Simulation summary

| Formula | Symmetry | System | Functional | Remark | Result |
|---|---|---|---|---|---|
| TiMo2TaSi4 | Pmm2, no. 25 | - | r²SCAN | - | a-axis length 3.123 angstrom; unit-cell parameter b 7.958 angstrom; unit-cell edge length c 4.785 angstrom; ρ 7.443 g/cc; avg. NN distance rNN 2.592 angstrom; shortest bond length from Si to its first coordination sphere 2.564 angstrom |
| Cd3Hg2S5 | Imm2 | +0.75% biaxial strain in the (001) plane | r²SCAN | - | calculated minimum direct band gap 0.704 eV |
| Ba3Te2O9 | R-3m | - | evGW@r2SCAN | - | calculated minimum direct band gap 2.315 eV |
| O'3-sodium nickelate | C2/m, no. 12 | (001) in-plane biaxial strain of +1.5%, no out-of-plane cell relaxation | r²SCAN | - | avg. NN distance rNN 2.018 angstrom; shortest bond length from Na to its first coordination sphere 2.332 angstrom; distance from Na to its farthest first-shell neighbor 2.360 angstrom |
| Ga7P3As4 | R3m, no. 160 | - | r2SCAN+SOC | doubtful: it includes the strain energy of another functional's geometry | formation enthalpy -0.48 eV/atom |
| PbZn5S6 | P3m1, no. 156 | - | r²SCAN | - | a-axis length 3.849 angstrom; unit-cell edge length c 20.11 angstrom; ρ 4.676 g/cc; avg. NN distance rNN 2.371 angstrom |
| Sr4PbS5 | I4/m, no. 87 | - | GGA-PBEsol | doubtful | me* 0.45 mₑ |
| Ag2CaSiSSe3 | Cm, no. 8 | - | HSE | - | calculated minimum direct band gap 2.538 eV; harmonic mean of the directional hole effective masses 0.590 mₑ |
| HfCr4Ga3 | P4/mmm | - | r²SCAN | - | elastic stiffness constant C13 70.81 GPa; elastic stiffness constant C33 181.1 GPa; elastic stiffness constant C44 99.51 GPa; largest local magnetic moment (spin contribution) 3.172 Bohr magnetons; ν_VRH 0.225; speed of sound (longitudinal, polycrystalline) 4.850 km s⁻¹ |
| La3Cu3Bi4 | I-43d | -1% uniaxial strain along [110] | r²SCAN | - | ρ 9.407 g/cc; avg. NN distance rNN 2.870 angstrom; shortest bond length from La to its first coordination sphere 3.067 angstrom; distance from La to its farthest first-shell neighbor 3.540 angstrom; average transverse strain 0.235 % |
| Li3NiO2 | P42/mnm | - | HSE | - | magnetic moment 0.17 μ_B/atom |
| Fe4Si3Ge3 | C222, no. 21 | uniaxial strain ε = -1.5% along [001] | HSE | - | calculated energy band gap 0.71 eV |
| Ta3Ti3In2 | I4mm | - | HSE | - | density of electronic states g(E) within roughly 0.2 eV on either side of the Fermi level 0.495 states/eV per atom |
| CsRbPtH4 | I-4m2, no. 119 | - | GGA-PBEsol | - | calculated energy band gap 2.45 eV |
| Zr4MnCu | P4/mmm | - | PET-OMat-S (machine-learned potential) | - | elastic stiffness constant C44 17.33 GPa; ν_VRH 0.384; speed of sound (longitudinal, polycrystalline) 4.458 km s⁻¹; S-wave velocity of the polycrystalline material 1.933 km s⁻¹; Debye temperature (elastic) 244.2 K |
| HfZrTi2N4 | R3m, no. 160 | at p = 9 GPa | r²SCAN | - | volumetric change -3.011 % |